DFT results

bare (0001) face of ruthenium, H2O adsorbed on a full inhibitor layer of aniline (bound by aniline → C6H6N* + ½ H2; 1.9 per nm²), 1.57 nm² supercell; r2SCAN+rVV10; d(O_ads–Ru_surf), shortest 2.23 Å; d(H_ads–N_surf), shortest 1.57 Å; maximum O-H bond elongation upon adsorption 8 %; Q<sub>Bader</sub>(adsorbate) 0.01 e